Computed values

## 4H-SiC (space group P63mc), S on C's site next to interstitial N, 4H polytype, charge 0, spin 1/2, on the hexagonal site of C, about C1 symmetry, nucleus: C with 4 Si at 1.88 to 1.89 Å, 3.58 Å from the atom with the most spin
hybrid DFT (HSE06) results
remark: this charge is never the stable one
principal ¹³C hyperfine value (smallest in size): 26.8 MHz
principal ¹³C hyperfine value (middle in size): 27.0 MHz
principal ¹³C hyperfine value (largest in size): 27.5 MHz
core-polarization part of the isotropic ¹³C hyperfine coupling: 0.80 MHz

## diamond (C), substitutional Hf dopant, charge +1, spin 1/2, about Cs symmetry, nucleus: C with 4 C at 1.48 to 1.57 Å, 3.28 Å from the atom with the most spin, mean of 2 alike
hybrid DFT (HSE06) results
principal ¹³C hyperfine value (smallest in size): 9.29 MHz
principal ¹³C hyperfine value (middle in size): 9.49 MHz
principal ¹³C hyperfine value (largest in size): 11.4 MHz
core-polarization part of the isotropic ¹³C hyperfine coupling: -0.20 MHz